Computed values

Compound  Symmetry  System  Method  Remark  Result  experiment
PbTe2  Pa-3, no. 205  (001) face, 15.3-Å-thick slab  HSEsol  -  E_vac − E_CBM 3.66 eV  -
Sr2Rh5Ge4  Fmmm  Al substituting for Ge, 1 in 12  DFT-PBEsol  -  substitution energy -0.11 eV  -
BiAg8Ca2Sb  P-4m2, no. 115  -  OFR2  -  mean atomic volume 20.6 A^3/atom  -
Nb3Ta3Hf2C8  C2/m, no. 12  Mn_Hf defect, substitution level 1/4  DFT-HSE06  -  D(E) averaged from about 0.4 eV below to about 0.4 eV above E_F 0.257 states/eV per atom; spin polarization P close to the Fermi level 2.17 %; net spin magnetization integrated over the cell 4.323 Bohr magnetons; maximum spin magnetic moment on a single atom 4.081 Bohr magnetons  -
V5GaGe2  C2/c  neutral Ge-on-V antisite (6-fold site), 32-atom cell  DFT-r2SCAN  -  D(E) averaged from about 0.4 eV below to about 0.4 eV above E_F 0.756 states/eV per atom  -
Cu2ZnSiS4  Pmn21  I substituting for S (site 1 of 3), 3.12% I  DD-r2SCANH  doubtful  calculated maximum bandgap in the neighbourhood of the Fermi energy 1.371 eV  undoped Cu2ZnSiS4 (wurtz-stannite, Pmn21): band gap = 3.1 eV (indirect, E parallel to c, extrapolated to 0 K)
ZrLaAs  P4/nmm, no. 129  V_As⁰ defect, periodic cell with 24 atoms  DFT-HSE06  -  D(E) averaged from about 0.4 eV below to about 0.4 eV above E_F 0.702 states/eV per atom  -
MgZn2-type Na2K  -  (10-10) face, 12.7-Å-thick slab  DFT-PBEsol  -  surface energy γ 0.17 J/m2  -
VMo2WSe8  Pmm2, no. 25  Mo_i⁰ defect, periodic cell with 24 atoms  r2SCAN+rVV10  doubtful: the cells may differ in a second way, such as a distortion that only some of them made, so their differences needn't come from the stated change  largest displacement magnitude among host-lattice atoms 1.004 Å  -
LaRh2Cu4  I4/mmm  neutral La-on-Rh antisite, 28-atom cell  DFT-HSE06  -  D(E) averaged from about 0.4 eV below to about 0.4 eV above E_F 0.488 states/eV per atom  -
NiIr2  I4/mmm, no. 139  -  WC  -  calculated E_g 0.00 eV  -
Pd2GeO6  C2/m  -  HSE06+D3(BJ)  doubtful: it includes the strain energy of another functional's geometry  formation energy from the elements -0.67 eV per atom  -
GaAl4N5  I4/m  Hg substituting for Ga, 1 in 4  mTASK  -  calculated maximum bandgap in the neighbourhood of the Fermi energy 3.620 eV; calculated E_gap (HOMO-LUMO) 0.000 eV  -
In4P3As  I2_12_12_1, no. 24  Pb_In defect (next to 4 P), dopant: Pb, 6.25%  DFT-r2SCAN  -  lattice constant a 5.990 Å; b-axis lattice constant 5.992 Å; unit cell dimension c 23.90 Å; average bond length at the dopant site (4 nearest neighbors) 2.713 Å; relative change in mean atomic volume 1.502 %  -
Hf2SSe3  -  Te_Se defect (site 1 of 3) in a sheet, substitution level 1/18  DFT-HSE06  -  calculated maximum bandgap in the neighbourhood of the Fermi energy 1.286 eV; calculated E_gap (HOMO-LUMO) 1.286 eV  -
Mo8WNb2  C2/m, no. 12  (001) face, 20.4-Å-thick slab  DFT-HSE06  doubtful: it includes the strain energy of another functional's geometry  surface energy γ 3.49 J/m2  -